Calculated properties

hexagonal dicesium sulfide [No. 194]
functional: r2SCAN+rVV10
shear modulus G: 4 GPa
Young's modulus: 11 GPa